WC run on AuNi7PdAgSr2 [P-6m2] (remark: doubtful: it includes the strain energy of another functional's geometry) finished: energy of mixing from Sr2AgPdAu8 and Sr2AgPdNi8 in the P-6m2 structure = 26.77 meV/atom